Q: What does PET-OMat, in a cluster expansion on structures that the potential relaxed and DFT didn't give for Pr2Rh3Ir3B4 [P6/mmm] (pair: Ir Rh) (remark: not scaled to DFT)?
A: The antisite concentration at 1000 K from a DFT-scaled cluster expansion of a machine-learned potential is 50 % and the ordering energy ΔE_ord (CE of a machine-learned interatomic potential, with scaling to DFT) is 0.0 meV per atom.